{"formula": "aqueous Ga–N oxidation reaction between H2O2 and the Ga(OH)2(H2O)–NH2 molecular cluster model of GaN", "case": "multistep oxidation in 1 M etchant with 3 extra explicit solvent waters", "xc": "PBE0-D3(BJ)/SMD//B3LYP-D4", "remark": "this method missed its lab check; includes the metal's uptake of water; the metal may hold too few waters", "Gibbs energy of the reactant complex relative to the separated reactants (25 °C) [kJ/mol]": 2.5, "Gibbs energy of the first transition state relative to the separated reactants (Ga-O forms and 2 H transfers, 25 °C) [kJ/mol]": 55.3, "Gibbs energy of the intermediate relative to the separated reactants (with the bond whole and a new group other than water on the metal, 25 °C) [kJ/mol]": 11.7, "Gibbs energy of the second transition state relative to the separated reactants (N-O forms, Ga-N breaks, O-O breaks and H transfer, 25 °C) [kJ/mol]": 148.5, "Gibbs energy of the product complex relative to the separated reactants (25 °C) [kJ/mol]": -83.7}
{"formula": "HfO2 on In-terminated InP(001)", "case": "model's 15 Hf atoms bonded to seven O in the amorphous HfO2 in a stack", "xc": "PBEsol on HSE06 geometries", "remark": "atoms' shifts narrowly missed their lab check; one small model of the interface; the frozen core made Hf's shifts 21% too large in test molecules", "mean initial-state Hf 4f binding-energy shift (relative to the mean line inside the amorphous HfO2) [eV]": 0.08, "lowest initial-state Hf 4f binding-energy shift (relative to the mean line inside the amorphous HfO2) [eV]": -0.63, "highest initial-state Hf 4f binding-energy shift (relative to the mean line inside the amorphous HfO2) [eV]": 0.53}
{"formula": "amorphous InGaZnO4 of low density (4.75 g/cm³)", "case": "O atom (bonded to 3 In; 3.04 Å from the defect) at interstitial H (charge -1; as a hydroxyl; nearest metals Zn at 2.6 Å, In at 2.8 Å, In at 2.8 Å, Zn at 2.9 Å and Zn at 3.1 Å)", "xc": "r²SCAN", "remark": "such values missed their lab check; a learned potential made the glass; it may ionize in a larger cell; metals trap two of the electrons, and in HSE06 such forms are almost never as stable as charge +1", "quadrupole coupling C_Q of ¹⁷O [MHz]": 5.77, "field-gradient asymmetry η": 0.50}
{"formula": "layered hexagonal (held flat) AlN with Cr on 50% of the cation sites", "case": "stress-free, one quasi-random Al24Cr24N48 cell", "xc": "r²SCAN", "remark": "not checked against measurements", "lattice constant a [Å]": 3.382, "lattice constant c [Å]": 4.132}
{"formula": "transition structure for PtH2(CH3)2(CO) formation from Pt(CH3)2(CO) and H2 by gas-phase oxidative addition", "case": "step 1 of 2 along the triplet reaction coordinate", "xc": "ωB97X-D3(BJ)", "magnitude of the imaginary frequency [cm-1]": 145, "total Hirshfeld charge on the first reactant's atoms [e]": -0.04, "net spin population on the first reactant's atoms": 1.95}
{"formula": "Fe on Ga's site with added H near the interface of amorphous SiO2 on amorphous InGaZnO4 (model 2)", "case": "4.1 Å into the amorphous InGaZnO4 from interface 1", "xc": "r²SCAN", "remark": "one site in one model; not checked against measurements", "binding energy (positive if bound) relative to interstitial H 5.0 Å into the amorphous InGaZnO4 (Fermi level at mid-gap of amorphous InGaZnO4) [eV]": 0.29, "binding energy (positive if bound) relative to interstitial H 5.0 Å into the amorphous InGaZnO4 (Fermi level at the CBM of amorphous InGaZnO4) [eV]": 0.29}
{"formula": "Si(001)-(2×1) slab with the remaining surface sites passivated by hydrogen", "case": "band of the symmetric N-H stretch of NH2 bonded to Ge (one mode per cell) at the reacting site after the step NH3(g) → NH2* + H* (at the two atoms of one dimer (bare Ge and bare Ge)), simulation cell of 2.4 nm²", "xc": "GGA-PBEsol", "remark": "not checked against measurements; the product may have lower forms; rough, from few k-points", "infrared intensity (per cell, summed over both in-plane directions) [km/mol]": 0.9}
{"formula": "gaseous PtOCl2(CO)", "xc": "PBE0-D3(BJ)//ωB97X-D3(BJ)", "remark": "the singlet is spin-contaminated, so the true gap may be twice this; strong spin-orbit coupling is left out", "energy of the singlet relative to the triplet [kJ/mol]": 32.5}
{"formula": "bond scission of adsorbed MoOF3 that gives MoOF2* and F* on molybdenum (111)", "xc": "rev-vdW-DF2", "remark": "this method missed its lab check; no saddle was found on the path; the top lies below the separated reactants or products", "energy of the proposed path's top above the adsorbed reactant [eV]": -0.01}
{"formula": "ZrCpCl2 adsorbed on Si-terminated ZrSi2(021) (axes c < a < b)", "xc": "optB88-vdW//rev-vdW-DF2", "remark": "the same calculation in rev-vdW-DF2 missed its lab check", "formation energy (against Zr(s), CH4(g), HCl(g) and H2(g)) [eV]": -0.70}
{"formula": "rhombohedral LaAlO3", "case": "Si-for-Al substitution, best-case growth conditions for incorporation, μ_Si = 0 eV and μ_Al = -1.27 eV with the elemental standard states as zero", "xc": "r2SCAN with HSE06 band edges + a hydrogenic model with r2SCAN's band mass", "remark": "not checked against measurements", "formation energy with Fermi level at valence band top (charge 0) [eV]": 2.22}
{"formula": "w-CoO(0001) with a bridging OH density of 5.7 × 10¹⁴ cm⁻² (Co native oxide model)", "case": "reaction O-H* + Hf(OiPr)4 → O-Hf(OiPr)3* + iPrOH (Hf(OiPr)4 = tetraisopropoxohafnium), supercell area 1.40 nm², p_gas = 10 Pa", "xc": "transition-state theory on HSE06-D3(BJ)//r2SCAN+rVV10", "remark": "r2SCAN+rVV10 missed its lab check on sticking probabilities; includes a rearrangement of the surface", "Arrhenius activation energy of the reaction from the adsorbed state (250 °C) [eV]": 0.40, "log10 of the rate constant of the reaction from the adsorbed state in s⁻¹ (250 °C)": 9.3}
{"formula": "dissociation of adsorbed Al(CH2CHCH2)(N(CH3)2) into adsorbed Al(CH2CHCH2) and adsorbed N(CH3)2 on Al/Co-terminated CoAl(110)", "xc": "rev-vdW-DF2", "remark": "this method puts whole depositions too far uphill", "reaction energy (each species adsorbed separately) [eV]": 0.21}
{"formula": "β-Si3N4 (0001) facet functionalized with NH2 at 6.0/nm² and NH at 6.0/nm²", "case": "N atom (in BCl2H5HfN3; bonded to H, B and Hf; donating an H bond to N) of the adsorbed product of the step Hf-N-H* + BCl3 → Hf-N-BCl2* + HCl (earlier: HfCl4 binds at N-H and loses Cl as HCl, then NH3 replaces the grafted group's Cl with NH2, releasing HCl (three times)), adsorbed at a surface density of 0.67 × 10¹⁴ per cm²", "xc": "r2SCAN+rVV10", "remark": "the product may have lower forms", "bond length N-H [Å]": 1.01, "bond length N-B [Å]": 1.46, "bond length N-Hf [Å]": 2.02, "hydrogen-bond length from H to its acceptor (donated to N) [Å]": 2.16, "height above the adsorbate-free surface's top heavy atom [Å]": 1.3}
{"formula": "gas-phase DEA channel GeF4(py) + e⁻ → F⁻ + GeF3(py)", "case": "py: pyridine", "xc": "r2SCAN-D4//ωB97X-D3(BJ)", "remark": "not checked against measurements", "thermochemical threshold energy at 0 K [eV]": 2.02}
{"formula": "gallium nitride GaN", "case": "W interstitial, total magnetization (μB): 2 for q = +2, 1 for q = +1, metastable minimum for q = +2", "xc": "HSE06", "remark": "such energies were too low in their lab check", "vertical emission energy if radiative (electron capture at charge +2) [eV]": 0.24, "vertical photoionization energy (electron release from charge +1) [eV]": 2.20, "vertical emission energy if radiative (hole capture at charge +1) [eV]": 1.01, "vertical photoionization energy (hole release from charge +2) [eV]": 2.98}
{"formula": "amorphous HfAl2O5", "case": "one He atom, at one cell's lowest site, centred 2.28 Å from the nearest atom of the undisturbed glass, closest contact He to O 2.36 Å", "xc": "r2SCAN+rVV10", "remark": "not checked against measurements; a learned potential made the glass", "solution energy (from the free gas, negative if bound) [eV]": 0.29, "zero-point correction to the solution energy [eV]": 0.06}
{"formula": "Ta", "sg": "Im-3m", "case": "C migration by the interstitial mechanism", "xc": "RPBE + harmonic transition-state theory on rescaled r2SCAN geometries and vibrations", "remark": "the same calculation in r2SCAN missed its lab check on diffusivities", "log10 of the diffusivity in m²/s (100 °C)": -26.4, "log10 of the diffusivity in m²/s (400 °C)": -17.6, "log10 of the diffusivity in m²/s (800 °C)": -13.5, "activation energy of diffusion (Arrhenius slope at 400 °C) [eV]": 1.48, "log10 of the diffusion prefactor D0 in m²/s (400 °C)": -6.5}
{"formula": "non-crystalline SiO2 with 4.1 surface OH groups per square nanometer", "case": "tricarbonyl(trimethylenemethane)ruthenium adsorbed on a full inhibitor layer of 1,2,4-triazole (bound by triazole + OH* → C2H2N3* + H2O; 3.4 per nm²), less one molecule per cell,, supercell area 1.45 nm², p_gas = 10 Pa", "xc": "transition-state theory on r2SCAN+rVV10", "remark": "not checked against measurements; one patch of a glass that a learned potential made; the slab has a lower form; with estimated vibrations", "log10 of the equilibrium fractional coverage by the intact molecule, ignoring reactions (250 °C)": -8.1}
{"formula": "gallium zinc oxide (amorphous, 1 Ga per 1 Zn)", "case": "O atom (bonded to 2 Ga and 1 Zn; 3.23 Å from the defect) at an O vacancy (charge 0; the missing O was bonded to 1 Ga and 3 Zn; nearest metals Zn at 1.5 Å, Ga at 1.7 Å, Zn at 1.8 Å, Zn at 2.5 Å and Ga at 3.3 Å)", "xc": "LAK on r2SCAN geometries", "remark": "such values missed their lab check; a learned potential made the glass", "quadrupole coupling C_Q of ¹⁷O [MHz]": 4.89}
{"formula": "gaseous CrOF2", "case": "name: difluorooxochromium", "xc": "binary-encounter-Bethe (BEB) theory on Hartree-Fock orbitals with an ωB97M-V threshold", "remark": "not checked against measurements; Hartree-Fock's electronic state may differ from DFT's", "total electron-impact ionization cross section at 12 eV [Å²]": 0.00413, "total electron-impact ionization cross section at 15 eV [Å²]": 0.0623, "total electron-impact ionization cross section at 20 eV [Å²]": 0.626, "total electron-impact ionization cross section at 30 eV [Å²]": 2.38, "total electron-impact ionization cross section at 50 eV [Å²]": 4.31, "total electron-impact ionization cross section at 70 eV [Å²]": 5.19}
{"formula": "non-crystalline Al2O3 with 7.2 surface OH groups per square nanometer", "case": "reaction O-H* + MoO2Cl2 → O-MoO2Cl* + HCl at a full inhibitor layer of 1,2,4-triazole (bound by triazole + OH* → C2H2N3* + H2O; 2.7 per nm²), less one molecule per cell,, supercell area of 1.11 nm²", "xc": "optB88-vdW//r2SCAN+rVV10", "remark": "not checked against measurements; one patch of a glass that a learned potential made; the slab has a lower form", "transition-state energy (relative to the separated reactants) [eV]": -0.80, "activation barrier (from the adsorbed state) [eV]": 0.67, "reaction energy (from the separated reactants to the separated products) [eV]": -0.78}
{"formula": "the reaction Al(CH3CH(CH2)CH3)3* → Al(CH3CH(CH2)CH3)2* + CH3CH(CH2)CH3* on Al-terminated θ-CuAl2(001) precovered with 15.9 Al per nm²", "case": "1.83 nm² cell", "xc": "harmonic transition-state theory on r2SCAN+rVV10//rev-vdW-DF2", "remark": "the same calculation in rev-vdW-DF2 missed its lab check on clean surfaces' barriers; the surface itself rearranges; a bond is so stretched that an adsorbate may be little more than its pieces; an adsorbed state may be short-lived; no saddle was found on the path; may be too fast, as any rise to the separated fragments isn't counted", "log10 of the forward rate constant in s⁻¹ (200 °C)": 12.8, "log10 of the forward rate constant in s⁻¹ (300 °C)": 13.0, "log10 of the forward rate constant in s⁻¹ (400 °C)": 13.1}
{"formula": "gaseous Al2(OSiMe3)2Cl4 in the saturated vapor over solid Al2(OSiMe3)2Cl4", "case": "molecular solid crystallizing in P21/c, primitive cell containing 2 formula units", "xc": "rev-vdW-DF2", "remark": "this method missed its lab check on differences between like compounds; melting and decomposition are ignored; this method overstates metal-organics' vapor pressures, on average over tenfold; this functional's sublimation energies depend on the pseudopotentials", "mole fraction (at the temperature where the vapor pressure is 1 Torr)": 1}